First-principles data

CsLaTe2(11-20) surface (#166), d_slab = 7.0 Å by HSEsol => calculated VBM–CBM gap 1.8 eV
NaO3Cl (#198) by MACE-MPA-0 (machine-learned potential) => E_form -0.9 eV per atom; vs measured: formation enthalpy -358.2 kJ/mol (298 K)
ScAg3Zn2(10-10) surface (#194), d_slab = 11.6 Å by r²SCAN => density of states within about 0.2 eV of the Fermi energy 0.465 states/eV per atom
Hf5Mn4Ga(110) surface (#123), d_slab = 8.9 Å by r²SCAN (remark: doubtful: the cells may differ in a second way, such as a distortion that only some of them made, so their differences needn't come from the stated change) => extent of the slab's atomic coordinates along the surface normal 7.844 Å